Q: What does r²SCAN+rVV10 give for I-Cu2WS4 (at a temperature of 300 K)?
A: The frequency at which the normalised accumulated lattice thermal conductivity reaches 50% is 46 1/cm and the frequency at which the normalised accumulated lattice thermal conductivity reaches 90% is 109 1/cm.

Q: What does DFT-r2SCAN give for YWN3 (Ama2) (at 300 K)?
A: The frequency at which the normalised accumulated lattice thermal conductivity reaches 50% is 58 1/cm and the frequency at which the normalised accumulated lattice thermal conductivity reaches 90% is 173 1/cm.

Task: estimate the DFT-r2SCAN result for Ba2TaMoN5 (Cmc21, orthorhombic) (at a temperature of 600 K).
Answer: frequency at which the normalised accumulated lattice thermal conductivity reaches 50% 56 1/cm and frequency at which the normalised accumulated lattice thermal conductivity reaches 90% 349 1/cm

Q: What does r²SCAN+U give for TiVO3 (R-3, rhombohedral) (at a temperature of 300 K)?
A: The frequency at which the normalised accumulated lattice thermal conductivity reaches 50% is 85 1/cm and the frequency at which the normalised accumulated lattice thermal conductivity reaches 90% is 237 1/cm.

Task: estimate the DFT-r2SCAN result for MgCrN2 (P63/mmc, hexagonal) (at a temperature of 600 K).
Answer: frequency at which the normalised accumulated lattice thermal conductivity reaches 50% 205 1/cm and frequency at which the normalised accumulated lattice thermal conductivity reaches 90% 398 1/cm

Task: estimate the DFT-r2SCAN result for Ti3NbN4 (Pm-3m, cubic) (at a temperature of 300 K).
Answer: frequency at which the normalised accumulated lattice thermal conductivity reaches 50% 129 1/cm and frequency at which the normalised accumulated lattice thermal conductivity reaches 90% 216 1/cm

Task: estimate the DFT-r2SCAN result for HfSi2O6 (C2/c, monoclinic) (at a temperature of 600 K).
Answer: frequency at which the normalised accumulated lattice thermal conductivity reaches 50% 69 1/cm and frequency at which the normalised accumulated lattice thermal conductivity reaches 90% 358 1/cm

Task: estimate the r²SCAN+rVV10 result for K5AuO2Te (P4/mmm, tetragonal) (at a temperature of 300 K).
Answer: frequency at which the normalised accumulated lattice thermal conductivity reaches 50% 39 1/cm and frequency at which the normalised accumulated lattice thermal conductivity reaches 90% 117 1/cm